Simulation summary

Sn3Pb3S4Se2 in P3m1, No. 156 / N12 (remark: doubtful: the differences between the cells may be largely numerical noise or rounding; without LO-TO splitting) / highest Γ-point phonon frequency: 225 cm⁻¹
Ga3InP2Sb2 in P-4m2, No. 115, (001) biaxial strain, ε∥ = -3%, ε⊥ = 0 / PET-MAD-S 1.6 (machine-learned potential) / strain-induced change in total energy: 20.36 meV/atom / half-trace of the in-plane stress tensor (compression negative): -4.505 GPa
RbCdIrBr4Cl2 in C2, +2.4% biaxial strain in the (100) plane / MACE-MPA-0+D3(BJ) (machine-learned potential) / volume per atom: 33.1 Å^3/atom
Bi2STeCl2 in P3m1, No. 156, ε_[0001] = -1%, uniaxial / HSE06+D3 / calculated band gap: 1.61 eV